Computed values

crystal, symmetry, case, theory, remark, result
Pd2LaCaAs2, P-3m1, -, WC, -, N(E) within ~0.2 eV of EF 0.311 states/eV per atom
Ni2IrV2Si4, P3m1, -, PBEsol, -, net magnetization 0.2 μB/atom
AlAgCo, P3m1, -, EAM (force field), -, cell volume per atom 15 Å^3/atom
Sc2Ta2BC2, P1, -, r²SCAN, -, N(E) within ~0.4 eV of EF 0.362 states/eV per atom
ZrBaO3, R-3, using the SrZrO3 cell parameters, PBEsol, -, bulk elastic modulus 127 GPa
GaRhRuMn, R3m, pressure: 12 GPa, HSE06, -, theoretical band gap 0.0 eV
Ti4W5, P-3m1, +1% biaxial strain in the (10-10) plane, EAM (force field), -, cell volume per atom 17 Å^3/atom
Zn3Pt4Mg, I4/mmm, "under biaxial strain of +2.4% in the (100) plane, other dimensions fixed", r²SCAN, doubtful, strain energy Es 18.38 meV atom⁻¹